DFT results

Within r2SCAN meta-GGA, 3C-SiC (space group F-43m) doped with 3.0×10²¹ cm⁻³ Mg occupying 6.25% of the C sites (periodic array of neutral dopants, at the undoped r2SCAN lattice, a competing form, site symmetry 3m) (remark: not checked against measurements) is found to have an excess energy over the preferred structure with the dopant on a site of 3m symmetry of 0.20 eV, a mean NN distance dNN of Mg of 2.368 Å, a shortest nearest-neighbour bond length at the magnesium atom of 2.243 Å, a longest bond distance from Mg to its first coordination shell of 2.410 Å, a magnitude of the Mg off-centring from the lattice site of 0.67 Å and a mag. moment/dopant of 2 μ_B.